Calculated properties

Within r2SCAN, Ti₄Mn₄H (No. 139) is found to have a ΔH_f of -0.2 eV atom⁻¹.
FeGaAl (No. 43) (spin-unpolarized) was studied in r2SCAN, where its ΔH_f equals -0.1 eV atom⁻¹.
MgV₂Se₃ (No. 194) was studied in r²SCAN+rVV10, where its ΔH_f equals -1.2 eV atom⁻¹.
LaNiRhAl₅ (No. 44) was studied in r2SCAN, where its ΔH_f equals -0.7 eV atom⁻¹.
Nb₂VS₄ (No. 51) was studied in r2SCAN, where its ΔH_f equals -1.4 eV atom⁻¹.
Within r2SCAN, Mn₂FeAl₂ (No. 139) is found to have a ΔH_f of -0.2 eV atom⁻¹.
Within r²SCAN+rVV10, Sc₃Hf₂Co₂Pd₄In₂Sb₃ (No. 119) is found to have a ΔH_f of -0.7 eV atom⁻¹.
Within HSE06, Mg₃VO₄ (No. 221) is found to have a ΔH_f of -2.7 eV atom⁻¹.
Within r2SCAN, Al₂IrO₅ (No. 15) is found to have a ΔH_f of -2.4 eV atom⁻¹.
CuSi2 (Pmma) was studied in r2SCAN, where its ΔH_f equals 0.0 eV atom⁻¹.
V₂RuAg (No. 139) was studied in r2SCAN, where its ΔH_f equals 0.1 eV atom⁻¹.
Within HSE06, Cu3NiO5 (P-1) is found to have a ΔH_f of -0.6 eV atom⁻¹.
Within r2SCAN, Ta₃Mo₃C (No. 123) is found to have a ΔH_f of -0.3 eV atom⁻¹.
Sn2TaO6 (P2/c) was studied in r²SCAN+rVV10, where its ΔH_f equals -2.3 eV atom⁻¹.
SnSi₂O₅ (No. 14) was studied in r²SCAN+rVV10, where its ΔH_f equals -2.6 eV atom⁻¹.
Within r²SCAN+rVV10, Mo₃Te₅ (No. 194) is found to have a ΔH_f of -0.1 eV atom⁻¹.